silver lithium sulfide (AgLiS) (Cmcm), (100) slab, 9.0-Å-thick slab by PBE0@PBE => electron affinity χ 2.5 eV
BiNbS2Se2 (Pm), sheet, 2 layers by PBE+D3(BJ) (remark: doubtful) => electron affinity χ 5.3 eV
ZrO2 (zirconium(IV) oxide) (P4_2/nmc), (100) slab, 7.2-Å-thick slab by PBEsol => electron affinity χ 2.6 eV; vs lab value: ZrO2 (phase not stated): electron affinity = 2.5 eV
mercury zinc sulfide (HgZn4S5) (R3m), (11-20) slab, 3.8-Å-thick slab by PBEsol+D3(BJ) => electron affinity χ 3.4 eV
SnGeSTe(11-20) surface (R3m), 8.3-Å-thick slab by HSE06@PBE => electron affinity χ 3.8 eV
BiSbTe3, sheet by PBE => electron affinity χ 4.4 eV
InYAl2N4 (P3m1), (11-20) surface, 6.8 Å film by PBE0@PBE => electron affinity χ 2.5 eV
zircon-type LuPO4 (I41/amd), (110) surface, 9.6 Å film by PBEsol => electron affinity χ 2.9 eV
YTaO4 (P21), (100) surface, 15.3 Å film by PBE => electron affinity χ 4.0 eV
YZnAsO (P4/nmm), (100) surface, 5.9 Å film by PBE => electron affinity χ 3.1 eV
anatase TiO2 (I41/amd), (110) surface, 6.7 Å film by HSE06 => electron affinity χ 3.8 eV; vs lab value: TiO2 (anatase, I41/amd): electron affinity = 4.1 eV (conduction band minimum relative to vacuum)
cadmium mercury sulfide (CdHgS2) (R3m), (11-20) slab, 8.3-Å-thick slab by LAK => electron affinity χ 4.5 eV
GaSe, neutral Ga-on-Se antisite in a sheet, 32-atom cell by LDA (remark: doubtful) => electron affinity χ 4.6 eV
roquesite (copper indium disulfide), (110) slab, 3.9-Å-thick slab by HSE03 => electron affinity χ 3.7 eV; vs lab value: CuInS2 (chalcopyrite, I-42d): electron affinity = 4.04 eV
wurtzite cadmium(II) selenide(10-10) surface (P6_3mc), 14.8-Å-thick slab by rVV10 => electron affinity χ 4.7 eV; vs lab value: CdSe (wurtzite, P63mc): electron affinity = 4.95 eV (300 K)
MgPbS2 (Pmmn), (010) surface, 11.4 Å film by HSE06@PBE => electron affinity χ 2.8 eV